| compound | symmetry | case | functional | remark | result | measured |
|---|---|---|---|---|---|---|
| tetragonal GeSe$_{2}$ | I$\bar{4}$2d, No. 122 | - | PBE | - | hole mass (harmonic mean over directions) 0.485 m_e; shear modulus (Hill average) 10.22 GPa; Young's modulus (Hill average) 24.99 GPa; elastic constant C11 28.33 GPa; elastic constant C12 -0.34 GPa | GeSe2 (amorphous): shear modulus = 10 GPa, Young's modulus = 27.5 GPa |
| hexagonal AlB$_{5}$N$_{6}$ | P$\bar{6}$2m, No. 189 | -1.5% uniaxial strain along [1-100] | LDA | - | hole mass (harmonic mean over directions) 0.987 m_e; energy relative to the unstrained cell 4.557 meV/atom; uniaxial stress, positive in tension -10.54 GPa | - |
| orthorhombic SnHfO$_{4}$ | Pmn2$_{1}$, No. 31 | at 20 GPa | PBE | - | hole mass (harmonic mean over directions) 2.419 m_e | - |
| rhombohedral Ga$_{2}$ScYN$_{4}$ | R$\bar{3}$m, No. 166 | - | LDA | - | hole mass (harmonic mean over directions) 0.488 m_e | - |
| rhombohedral CdK$_{4}$P$_{2}$ | R$\bar{3}$m, No. 166 | -0.8% uniaxial strain along [11-20] | PBEsol | doubtful | hole mass (harmonic mean over directions) 2.249 m_e | - |
| rhombohedral ordered MgSn$_{0.5}$Ge$_{0.5}$O$_{3}$ | R3, No. 146 | -1.6% uniaxial strain along [1-100] | vdW-DF-C09 | doubtful | hole mass (harmonic mean over directions) 1.764 m_e | - |
| rhombohedral ordered Hf$_{0.25}$Zr$_{0.75}$O$_{2}$ | R$\bar{3}$m, No. 166 | - | PBE | - | hole mass (harmonic mean over directions) 0.709 m_e | - |
| Sr2GaSbO6 | P4/mbm | - | PBEsol | - | hole mass (harmonic mean over directions) 1.338 m_e; energy relative to the I4/m order 17.86 meV/atom | - |
| orthorhombic InCsCl$_{2}$ | Cmcm, No. 63 | on the lattice of CsNaCl2 | r2SCAN | - | hole mass (harmonic mean over directions) 0.625 m_e | - |
| rhombohedral ordered Mg$_{0.4}$Cd$_{0.6}$S$_{0.8}$Se$_{0.2}$ | R3m, No. 160 | - | PBE | - | hole mass (harmonic mean over directions) 0.457 m_e | - |
| Ge3Si5 | Cm | +1% uniaxial strain along [100] | PBEsol | - | hole mass (harmonic mean over directions) 0.167 m_e; energy relative to the unstrained cell 0.926 meV/atom; uniaxial stress, positive in tension 1.535 GPa | - |
| orthorhombic CdPb$_{2}$As$_{2}$ | Cmc2$_{1}$, No. 36 | +4.5% shear strain between [100] and [001] | rev-vdW-DF2 | - | hole mass (harmonic mean over directions) 0.187 m_e | - |
| W3MoSe8 | Imm2 | -4.5% biaxial strain in the (010) plane, other dimensions held | PBE+D3(BJ) | - | hole mass (harmonic mean over directions) 0.579 m_e; energy relative to the unstrained cell 66.13 meV/atom; mean in-plane stress, positive in tension -13.00 GPa | - |
| CdCl$_{2}$ | - | atomically thin sheet | PBE | doubtful | hole mass (harmonic mean over directions) 1.232 m_e | - |
| rhombohedral ordered Zn$_{0.5}$Cd$_{0.5}$SnO$_{3}$ | R3, No. 146 | - | PBEsol | - | hole mass (harmonic mean over directions) 2.638 m_e | - |
| orthorhombic ScGdO$_{3}$ | Pnma, No. 62 | -3% uniaxial strain along [100] | PBE | - | hole mass (harmonic mean over directions) 1.030 m_e; largest spin moment on one atom 6.775 μB; energy relative to the unstrained cell 8.538 meV/atom; uniaxial stress, positive in tension -6.899 GPa | - |